Computed values

Formula, Symmetry, System, Theory, Density of states N(E) averaged over approximately EF ± 0.4 eV [states/eV per atom]
Sc5SbBi4, Immm, "neutral Bi vacancy (site 2 of 2), 30-atom cell", DFT (PBEsol), 0.341